First-principles data

| Formula | Case | Method | Remark | ¹⁷O quadrupole coupling C_Q (eQV_zz/h) [MHz] | Electric field gradient asymmetry parameter |
|---|---|---|---|---|---|
| InGaZnO4 in the amorphous phase | O atom (bonded to 1 In and 2 Ga; 3.42 Å from the defect) at interstitial H (charge +1; as a hydroxyl; nearest metals Ga at 2.5 Å, In at 2.6 Å, In at 2.8 Å, Zn at 2.8 Å and Ga at 2.8 Å) | r2SCAN | such values missed their lab check; a learned potential made the glass; the sign means little, as η is near 1 | -3.72 | 0.99 |